First-principles data

- a-InGaZnO4 at a low density of 5.53 g/cm³, Ga atom (bonded to 4 O; 3.95 Å from the defect) at interstitial H (charge +1; as a hydroxyl; nearest metals Zn at 2.4 Å, Ga at 2.5 Å, Ga at 2.5 Å, In at 2.6 Å and In at 3.0 Å): LAK on r²SCAN geometries (remark: such values missed their lab check; a learned potential made the glass) quadrupole coupling C_Q of ⁷¹Ga -18.4 MHz